| Crystal | Symmetry | Case | Theory | Remark | Result |
|---|---|---|---|---|---|
| bare, unpassivated (100) MgO | - | F atom (bonded to B, and to Mg of the surface; one of 2 alike) of intact adsorbed BF3, adsorbed at an areal density of 0.71/nm² | r2SCAN ΔSCF on r2SCAN+rVV10 geometries | not checked against measurements | F 1s BE shift (reference: F attached to B in BF$_3$ vapor) -3.80 eV; initial-state component of the F 1s binding energy shift with respect to F bound to B in gaseous BF$_3$ -2.10 eV; electronic relaxation part of the fluorine 1s XPS shift, referenced to F attached to B in BF$_3$ vapour -1.70 eV |
| alpha-quartz SiO2 | P3221 | Sn on Si's site next to interstitial Li, in its lowest form at each charge | HSE06 | the supercell may bias an open shell's anisotropy; not checked against measurements | algebraically smallest eigenvalue of P$_{ij}$, the elastic dipole tensor, in the 0 charge state (positive if the crystal expands) 3.0 eV; intermediate eigenvalue of the elastic dipole tensor in charge state 0 (positive for lattice expansion) 6.3 eV; largest principal value of the elastic dipole tensor in charge state 0 (positive for lattice expansion) 11.9 eV |
| cubic ordered AlSb$_{0.75}$As$_{0.25}$ | #215 | Cl$_{\mathrm{i}}$, ordered structure, atoms exchanged with the bulk elements | HSE06 | a lower state may be missing; not checked against measurements | midgap formation energy 0.55 eV; lowest-formation-energy charge state at midgap -1 e; formation energy at the VBM for charge state +1 0.22 eV; formation energy at the VBM for charge state -1 1.26 eV |
| gaseous SeCl(NHtBu)⁺ | - | doublet, cation of: (tert-butylamido)chloroselenium | ωB97X-D3(BJ) | the ion is at best metastable | Se–Cl distance 2.097 Å; Se–N distance 1.756 Å; bond angle ∠(Cl–Se–N) 98 ° |
| monoclinic ZrO$_2$ | #14 | (V$_{\mathrm{O}}$–Si$_{\mathrm{Zr}}$) defect complex, charge 0, at a 3-fold site of O, C1 symmetry, atom: the defect's Si, with 3 O as neighbours | PBEsol at r2SCAN's lattice | - | highest single-atom vibrational wavenumber with all other atoms frozen 458 cm^-1 |
| Pt(111)/monoclinic HfO$_2$(010)/Pt(111) stack | - | O atom (bonded to 4 Hf at 2.14 to 2.25 Å; 3.6 Å from the defect's centre; 4.2 Å into the monoclinic HfO2(010) from the electrode's outer plane) at F on O's site (2.4 Å into the monoclinic HfO2(010) from the electrode's outer plane) in a stack | r2SCAN ΔSCF | atoms' shifts narrowly missed their lab check; one small model of the interface; the oxide's binding energies are probably too high | O 1s CEBE (zero at E$_F$, scale calibrated to one measured line) 530.36 eV |
| amorphous ternary oxide containing gallium and zinc in a mole ratio of 5 to 1 | - | metal with a share of the trapped electrons at interstitial H (charge -1; with two electrons trapped on metals) | r2SCAN | such values missed their lab check; a learned potential made the glass; some sites may ionize in a larger cell; most sites include a lasting rearrangement of the glass | mean absolute ⁶⁷Zn quadrupolar coupling constant C_Q over 9 sites where that atom is Zn 23.0 MHz; lower end of the range of ⁶⁷Zn C_Q magnitudes across 9 sites occupied by zinc 16.6 MHz; upper end of the range of ⁶⁷Zn C_Q magnitudes across 9 sites occupied by zinc 33.8 MHz; SD (1σ) of abs(C_Q) for ⁶⁷Zn over 9 Zn sites 6.0 MHz |
| a-In–Ga–Zn–O with cation ratio In:Ga:Zn = 10:1:1 | - | In atom (bonded to 5 O; 2.93 Å from the defect) at interstitial H (charge -1; as a hydroxyl; nearest metals Ga at 2.5 Å, In at 2.7 Å, In at 2.9 Å, In at 2.9 Å and In at 2.9 Å) | r2SCAN | not checked against measurements; a learned potential made the glass; metals trap two of the electrons, and in HSE06 such forms are almost never as stable as charge +1; without the cell's charged background, about 0.2 eV higher per unit of positive charge; with the core hole its sign may differ | initial-state In 1s core-level shift (CLS) from the mean In binding energy in the defect-free film -0.37 eV; initial-state contribution to the In 1s binding energy shift, referenced to the same atom with no defect present 0.17 eV |
| shorted MFM stack of CoAl(110)/o-ZrO$_2$(001) (Pca21)/CoAl(110) | - | 8 cation planes thick, CsCl-type CoAl strained to fit the film, abrupt single-domain model, polarization counted from cubic fluorite, polarized from bottom to top, with one O moved from the film's outermost layer into the electrode at the top interface, one per 80 Å², neutral cell, planes counted from the interface that the polarization points away from | r2SCAN+rVV10 | not checked against measurements; the electrode is strained by up to 6.5% | average atoms-in-molecules (AIM) charge per cation in cation layer 7 2.67 e; average atoms-in-molecules (AIM) charge per cation in cation layer 8 2.32 e |
| Rh(CH$_2$CHCH$_2$)$_3$(ads) on H-precovered Rh(211) with an H areal density of 11.2 × 10^14 cm⁻² | - | surface cell area 1.78 nm² | r2SCAN+rVV10//rev-vdW-DF2 | the same calculation in rev-vdW-DF2 missed its lab check on clean surfaces; an adsorbed state may be short-lived; it may split as it lands; the slab's lower magnetic state isn't used | adsorption energy penalty vs. the clean surface (positive = weaker binding) 1.74 eV |
| rutile SnO$_2$ | #136 | Mo$_{\mathrm{Sn}}$, charge +1, spin 1/2, about D2h symmetry, nucleus: O with 3 Sn at 2.06 to 2.07 Å, 4.97 Å from the atom with the most spin, mean of 4 alike | HSE06 | - | ¹⁷O hyperfine coupling (A$_{xx}$ + A$_{yy}$ + A$_{zz}$)/3 -0.48 MHz; anisotropic ¹⁷O hyperfine coupling constant b (A∥ = a + 2b) -0.24 MHz; ¹⁷O quadrupole coupling constant 6.67 MHz; nuclear quadrupole coupling asymmetry η 0.07; Voronoi atomic spin population ρ 0.001 electrons; p contribution to the site's PAW-sphere spin magnetisation 0.001 electrons |
| interstitial oxygen near the HfO$_2$/Si(001) heterointerface | - | 0.6 Å into the Si from interface 1, the upper (001) face of Si against HfO2, bonded to 2 Si at charge 0, bonded to 1 Hf + 1 Si at charge -2 | HISS | one site in one model; one charge is only metastable; not converged with the cell's size; its depth differs with its charge; the same calculation in HSE06 missed its lab check | ε(0/-2) − E$_{VBM}$, Si 2.53 eV |
| acid dissociation [Cu(C$_{10}$H$_{13}$N$_2$O$_8$)]⁻ ⇌ [Cu(C$_{10}$H$_{12}$N$_2$O$_8$)]²⁻ + H⁺ in aqueous solution | - | ligand, in any protonation state: ethylenediaminetetraacetate | PBE0-D3(BJ)/SMD//B3LYP-D4 with 12 explicit outer waters | the same calculation in ωB97M-V/SMD missed its lab check; the method's mean absolute error on like measurements is 2.2 log units | acidity constant pK_a at 25 °C 5.4 |
| α-Al$_2$O$_3$ | #167 | (Si$_{\mathrm{Al}}$–Ge$_{\mathrm{Al}}$) defect complex, charge -2, C3 symmetry, local vibrational mode: the 2nd highest of 2 | r2SCAN | its lab check passed, but had no case like this; may lie within the host's longitudinal optical band | vibrational frequency in the harmonic approximation 908 cm^-1; wavenumber ν̃ in the harmonic approximation (Si-30 replacing Si-28 on the defect's Si site) 905 cm^-1 |
| diamond-cubic Ge | #227 | Nb$_{\mathrm{Ge}}$, at the measured lattice, charge -1, spin 1, about Td symmetry, nucleus: Nb with 4 Ge at 2.53 Å, part of the defect and with the most spin | HSE06 | not checked against measurements | ⁹³Nb NQCC 0.00 MHz |
| tetragonal (P42/nmc) Hf0.5Zr0.5O2 with Al on 3.12% of the cation sites and P on 3.12% of the cation sites | - | stress-free, one quasi-random Hf15Zr15AlPO64 cell | r2SCAN+rVV10 | not checked against measurements; the tetragonal cell is distorted, and is tetragonal only on average | computed band gap (counting any defect levels) 4.62 eV |
| aqueous cleavage of the Si-O bond of Si(C(CH$_3$)$_3$)(OH)$_2$-OSiH$_3$ (a cluster model of a low-k film or a silane's monolayer) by HF$_2$⁻ | - | with 3 extra explicit water molecules and 1 M etchant, via an associative route | r2SCAN-D4/SMD//B3LYP-D4 | this method missed its lab check | reactant-complex free energy at 25 °C, referenced to the free reactants 7.6 kJ/mol; activation free energy from the separated reactants to the first transition state (Si–F bond formation) at 25 °C 66.1 kJ/mol; G(adduct intermediate) − G(separated reactants) at 25 °C 51.1 kJ/mol; relative Gibbs energy of TS2 (Si-O cleavage and H transfer, 25 °C, separated reactants = 0) 54.7 kJ/mol; ΔG of the product complex vs. separated reactants (25 °C) -2.5 kJ/mol |
| gas-phase dissociative ionization e⁻ + Mg(NEtMe)2 → Mg(NEtMe)⁺ (rearranged) + NEtMe + 2 e⁻ | - | - | r2SCAN-D4//ωB97X-D3(BJ) | not checked against measurements | minimum energy thermochemically required for the reaction at 0 K 9.39 eV |
| monoclinic Al$_8$Mo$_3$ | #12 | (V$_{\mathrm{Al}}$–N$_{\mathrm{i}}$) defect complex, Al vacancy at the 4i site, nearest neighbor Al at 2.65 Å, β = 101° | PBEsol + defect scattering theory | not checked against measurements; only the initial slope, as a whole at.% may add far less | direction-averaged residual resistivity per atomic percent in the dilute limit 1630 μΩ cm per at.% |
| SiH$_2$Cl$_2$* → SiHCl$_2$* + H*, Co/Si-terminated CoSi(100), 2.6 acac nm⁻² precoverage | - | 1.56 nm² cell, acac: acetylacetonate | harmonic transition-state theory on RPBE//rev-vdW-DF2 | any barrier to entering the layer is left out | log10 γ (reaction probability per gas-phase collision with the surface, no blocking by the layer, 300 °C) -15.5 |
| interstitial B at the Σ3 (111)[1$\bar{1}$0] STGB in fluorite NiSi$_2$ | - | A = 0.88 nm² per solute | r2SCAN | not checked against measurements; on the faces it's nearly two separate defects | Rice-Wang strengthening energy per solute atom (positive = strengthening, negative = embrittling), solute left at its as-cleaved site 1.21 eV; change in ideal work of separation per area, solute remaining where cleavage leaves it 0.22 J m-2; free-surface segregation energy from an interstitial site in bulk NiSi$_2$ (negative if bound), solute left where the cleavage finds it -2.18 eV |
| gas-phase reaction MoOCl$_3$ + (CH$_3$)$_3$CNH$_2$ → MoO((CH$_3$)$_3$CNH)Cl$_2$ + HCl | - | - | transition-state theory with Eckart tunneling on PBE0-D3(BJ)//ωB97X-D3(BJ) | the same calculation in ωB97M-V missed its lab check on rates; the pair may be trapped as a complex | log₁₀[k$_∞$(100 °C)/(cm³ molec⁻¹ s⁻¹)] -18.1; log₁₀[k$_∞$(200 °C)/(cm³ molec⁻¹ s⁻¹)] -17.6; log₁₀[k$_∞$(300 °C)/(cm³ molec⁻¹ s⁻¹)] -17.3; log₁₀[k$_∞$(400 °C)/(cm³ molec⁻¹ s⁻¹)] -17.0 |
| bare (110)-oriented copper surface | - | ordered monolayer of the amine C8H19N (R-NH2 → RNH2*, R = octyl), grafting density 3.72 molecules/nm², 1 per simulation cell | BEEF-vdW on rev-vdW-DF2 geometries | not checked against measurements; a thicker slab binds a little more weakly | per-molecule reaction energy ΔE$_r$ (from the uncoated surface and gaseous reactant, ΔE$_r$ < 0 favorable) -1.06 eV |
| BH$_3$* on Ru(10$\bar{1}$5) at an acac precoverage of 1.8 nm⁻² | - | 1.69 nm² cell, acac: acetylacetonate | optB88-vdW//rev-vdW-DF2 | the same calculation in rev-vdW-DF2 missed its lab check on clean surfaces | adsorption energy, with more negative values meaning stronger binding -2.74 eV |